First-principles data

r2SCAN+rVV10 gives the (20-1) surface plane of Hf2CoIn (No. 12) (ISPIN = 1) a work function of 3.87 eV. r2SCAN+rVV10 gives MnP-type IrSi (No. 62) a shear modulus μ of 100 GPa and a Young's modulus of 264 GPa.